{"formula": "trigonal GaAlPSb", "sg": "P3m1", "xc": "r2SCAN meta-GGA", "volume [Å³/atom]": 25}